DFT results

Compound & System & Functional & Remark & Thermodynamically stable charge state across the entire band gap of Si [e] \\
\hline
normal Si-Si bond with added oxygen near the Si(001)/SiO$_2$ interface in model 2 & located in Si, interface 1 at a distance of 1.9 Å & r2SCAN & one site in one model; shallow levels aren't counted & 0.00 \\